formula & space group & method & remark & ΔH$_{mix}$ relative to BaAgSn (Imm2) and CaAgSn (Imm2) [meV/atom] \\
\hline
BaCaAg$_2$Sn$_2$ intermetallic & #5 & MS2 & doubtful: it includes the strain energy of another functional's geometry & 15.55 \\
BaCa$_3$Ag$_4$Sn$_4$ intermetallic & #5 & MS2 & doubtful: it includes the strain energy of another functional's geometry & 19.01 \\